Computed values

PBEsol predicts that BaPbZr$_2$O$_6$ in No. 38 (+1.2% (001) biaxial strain) has a calculated E$_g$ of 3.2 eV. HSE06 gives In$_3$Al$_3$N$_5$P in No. 156 a calculated E$_g$ of 0.0 eV. PBEsol0 gives ordered Cd$_{0.5}$Zn$_{0.5}$O in No. 115 a calculated E$_g$ of 2.0 eV. PW91 gives Mn$_2$ReCSn in No. 123 (-0.5% (001) biaxial strain) a calculated E$_g$ of 0.0 eV.